First-principles data

ωB97M-V//r2SCAN+rVV10 predicts that the reaction Hf(NMe2)* + 3 Cl* → Hf vacancy + HfCl3(NMe2)(g) at a top Hf atom (originally bonded to 4 O and 3 Cl) on chlorinated m-HfO2(-111) with 9.2 Cl/nm² (1.31 nm² cell) (remark: not checked against measurements; includes the strain of a crowded layer; may include a rearrangement of the surface) has a desorption energy of the etch product of 1.94 eV.
r2SCAN+rVV10 predicts that the reaction Sr(OCH3)* + F* → Sr vacancy + SrF(OCH3)(g) at a top Sr atom (originally bonded to 7 F) on SrF2(111) (1.29 nm² cell) (remark: not checked against measurements) has a desorption energy of the etch product of 6.61 eV.
HSE06-D3(BJ)//r2SCAN+rVV10 predicts that the reaction La(OCH3)2* + F* → La vacancy + LaF(OCH3)2(g) at a top La atom (originally bonded to 9 F) on LaF3 (0001) (1.33 nm² cell) (remark: not checked against measurements) has a desorption energy of the etch product of 6.15 eV.
ωB97M-V//r2SCAN+rVV10 predicts that the reaction Hf(hfac)* + 3 F* → Hf vacancy + HfF3(hfac)(g) at a top Hf atom (originally bonded to 6 F) on amorphous HfF4 (1.39 nm² cell) (remark: not checked against measurements; one site of one small amorphous model) has a desorption energy of the etch product of 3.56 eV.
r2SCAN+rVV10 gives the reaction Ba(acac)* + F* → Ba vacancy + BaF(acac)(g) at a top Ba atom (originally bonded to 7 F) on BaF2 (111) (1.48 nm² cell) (remark: not checked against measurements) a desorption energy of the etch product of 5.47 eV.
rev-vdW-DF2//r2SCAN+rVV10 predicts that the reaction Hf(CH3)* + 3 F* → Hf vacancy + HfF3(CH3)(g) at a top Hf atom (originally bonded to 6 F) on amorphous HfOF2 (1.39 nm² cell) (remark: not checked against measurements; one site of one small amorphous model) has a desorption energy of the etch product of 2.11 eV.
ωB97M-V//r2SCAN+rVV10 gives the reaction Zn(OCH3)* + F* → Zn vacancy + ZnF(OCH3)(g) at a top Zn atom (originally bonded to 5 F) on ZnF2 (110) (1.65 nm² cell) (remark: not checked against measurements) a desorption energy of the etch product of 4.24 eV.
rev-vdW-DF2//r2SCAN+rVV10 predicts that the reaction In(C2H5)* + 2 F* → In vacancy + InF2(C2H5)(g) at a top In atom (originally bonded to 3 O and 3 F) on fluorine-terminated bixbyite-type In2O3(111) with a F surface density of 3.4 nm⁻² (1.78 nm² cell) (remark: not checked against measurements; a state may be metastable) has a desorption energy of the etch product of 4.00 eV.
RPBE//r2SCAN+rVV10 predicts that the reaction Al(NH3)2* + 3 F* → Al vacancy + AlF3(NH3)2(g) at a top Al atom (originally bonded to 2 O and 2 F) on amorphous Al2O3 with 7.2 F/nm² (1.11 nm² cell) (remark: not checked against measurements; a state may be metastable; one patch of a glass that a learned potential made; the surface is metastable, as it has a lower form) has a desorption energy of the etch product of 1.34 eV.
HSE06-D3(BJ)//r2SCAN+rVV10 gives the reaction Zr(HCOO)* + 3 F* → Zr vacancy + ZrF3(HCOO)(g) at a top Zr atom (originally bonded to 6 F) on β-ZrF4(100) (1.54 nm² cell) (remark: not checked against measurements) a desorption energy of the etch product of 3.80 eV.
rev-vdW-DF2//r2SCAN+rVV10 predicts that the reaction Mg(hfac)* + Cl* → Mg vacancy + MgCl(hfac)(g) at a top Mg atom (originally bonded to 5 Cl) on MgCl2 (10-14) (1.56 nm² cell) (remark: not checked against measurements) has a desorption energy of the etch product of 2.34 eV.
rev-vdW-DF2//r2SCAN+rVV10 predicts that the reaction Sc(NMe2)2* + F* → Sc vacancy + ScF(NMe2)2(g) at a top Sc atom (originally bonded to 5 F) on ScF3(100) slab at its fivefold-coordinated site (1.62 nm² cell) (remark: not checked against measurements; a state may be metastable; the vacancy's form may be peculiar to r2SCAN+rVV10) has a desorption energy of the etch product of 4.79 eV.
r2SCAN+rVV10 predicts that the reaction Al(NMe2)3* → Al vacancy + Al(NMe2)3(g) at a top Al atom (originally bonded to 4 F and 2 O) on amorphous AlOF (in a rebuilt form of the surface, 1.39 nm² cell) (remark: not checked against measurements; a state may be metastable; one site of one small amorphous model) has a desorption energy of the etch product of 3.92 eV.
HSE06-D3(BJ)//r2SCAN+rVV10 gives the reaction Ga(HCOO)2* + F* → Ga vacancy + GaF(HCOO)2(g) at a top Ga atom (originally bonded to 3 F and 2 O) on fluorinated β-Ga2O3(010), θ(F) = 11.6 nm⁻² (1.37 nm² cell) (remark: not checked against measurements; the surface is metastable, as it has a lower form) a desorption energy of the etch product of 5.33 eV.
r2SCAN+rVV10 gives the reaction Y(hfac)2* + F* → Y vacancy + YF(hfac)2(g) at a top Y atom (originally bonded to 3 O and 3 F) on fluorine-terminated bixbyite-type Y2O3(111) with a F surface density of 3.1 nm⁻² (1.94 nm² cell) (remark: not checked against measurements; a state may be metastable) a desorption energy of the etch product of 7.51 eV.
r2SCAN+rVV10 predicts that the reaction InI3* → In vacancy + InI3(g) at a top In atom (originally bonded to 6 F) on InF3 (01-12) (1.17 nm² cell) (remark: not checked against measurements; a state may be metastable) has a desorption energy of the etch product of 2.72 eV.
RPBE//r2SCAN+rVV10 gives the reaction Zr(acac)2* + 2 F* → ZrF2(acac)2(g) at the added Zr atom (originally bonded to 6 F) on β-ZrF4(100) with one added ZrF4 unit (1.54 nm² cell) (remark: not checked against measurements) a desorption energy of the etch product of 0.11 eV.
ωB97M-V//r2SCAN+rVV10 gives the reaction Ni(tfac)* + Cl* → Ni vacancy + NiCl(tfac)(g) (tfac = trifluoroacetylacetonate) at a top Ni atom (originally bonded to 5 Cl) on NiCl2 (10-14) (1.44 nm² cell) (remark: not checked against measurements) a desorption energy of the etch product of 3.07 eV.
r2SCAN+rVV10 predicts that the reaction Ga(OCH3)2* + F* → Ga vacancy + GaF(OCH3)2(g) at a top Ga atom (originally bonded to 5 F) on GaF3(01-12) slab at its fivefold-coordinated site (2.01 nm² cell) (remark: not checked against measurements; a state may be metastable) has a desorption energy of the etch product of 5.21 eV.
r2SCAN+rVV10 gives the reaction HfBr2* + 2 F* → Hf vacancy + HfF2Br2(g) at a top Hf atom (originally bonded to already come out onto the surface, 6.3 Å from its site, and has 6 F) on fluorinated monoclinic HfO2(-111), with 18.3 F per nm² (in a rebuilt form of the surface, 1.31 nm² cell) (remark: not checked against measurements; the surface has many rebuilt forms, and lower ones may exist; the surface is metastable, as it has a lower form) a desorption energy of the etch product of 2.95 eV.
ωB97M-V//r2SCAN+rVV10 predicts that the reaction Al* + 3 F* → Al vacancy + AlF3(g) at a top Al atom (originally bonded to 5 F) on amorphous AlF3 (1.39 nm² cell) (remark: not checked against measurements; one site of one small amorphous model) has a desorption energy of the etch product of 4.20 eV.
ωB97M-V//r2SCAN+rVV10 gives the reaction Y(CH3)2* + F* → Y vacancy + YF(CH3)2(g) at a top Y atom (originally bonded to 8 F) on YF3 (010) (1.66 nm² cell) (remark: not checked against measurements) a desorption energy of the etch product of 6.22 eV.
rev-vdW-DF2//r2SCAN+rVV10 gives the reaction LiH* → Li vacancy + LiH(g) at a top Li atom (originally bonded to 5 F) on LiF (100) (1.18 nm² cell) (remark: not checked against measurements) a desorption energy of the etch product of 3.36 eV.
rev-vdW-DF2//r2SCAN+rVV10 gives the reaction Mn(PMe3)* + 2 Cl* → Mn vacancy + MnCl2(PMe3)(g) at a top Mn atom (originally bonded to 5 Cl) on MnCl2 (10-14) (1.58 nm² cell) (remark: not checked against measurements) a desorption energy of the etch product of 2.42 eV.
r2SCAN+rVV10 predicts that the reaction La(CH3)3* → La vacancy + La(CH3)3(g) at a top La atom (originally bonded to 8 Cl) on LaCl3(10-10) (1.96 nm² cell) (remark: not checked against measurements) has a desorption energy of the etch product of 3.89 eV.
HSE06-D3(BJ)//r2SCAN+rVV10 predicts that the reaction ZnCl2(PEt3)2* + 2 H* (on O) → Zn vacancy holding 2 H + ZnCl2(PEt3)2(g) at a top Zn atom (originally bonded to 3 O) on wurtzite-type ZnO(10-10), clean surface (1.34 nm² cell) (remark: not checked against measurements) has a desorption energy of the etch product of 3.87 eV.
ωB97M-V//r2SCAN+rVV10 gives the reaction Pb(acac)* + F* → Pb vacancy + PbF(acac)(g) at a top Pb atom (originally bonded to 7 F) on β-PbF2(111) (1.35 nm² cell) (remark: not checked against measurements; the vacancy's form may be peculiar to r2SCAN+rVV10) a desorption energy of the etch product of 2.65 eV.
rev-vdW-DF2//r2SCAN+rVV10 predicts that the reaction Cu(hfac)* + Cl* → Cu vacancy + CuCl(hfac)(g) at a top Cu atom (originally bonded to 4 Cl) on CuCl2 (001) (1.67 nm² cell) (remark: not checked against measurements; a lower magnetic state may exist; its electronic state is in doubt) has a desorption energy of the etch product of 1.27 eV.
RPBE//r2SCAN+rVV10 predicts that the reaction Ni(acac)* + F* → Ni vacancy + NiF(acac)(g) at a top Ni atom (originally bonded to 5 F) on NiF2(110) (1.20 nm² cell) (remark: not checked against measurements) has a desorption energy of the etch product of 1.96 eV.
RPBE//r2SCAN+rVV10 gives the reaction MgH* + F* → Mg vacancy + MgHF(g) at a top Mg atom (originally bonded to 5 F) on MgF2(110) (1.58 nm² cell) (remark: not checked against measurements; a state may be metastable) a desorption energy of the etch product of 3.74 eV.
RPBE//r2SCAN+rVV10 predicts that the reaction IrCl2(CO)2* → IrCl2(CO)2(g) at the added Ir atom (originally bonded to 3 Ir) on Ir(111) surface with an adatom (1.59 nm² cell) (remark: not checked against measurements; a state may be metastable; a structure isn't fully relaxed) has a desorption energy of the etch product of 2.17 eV.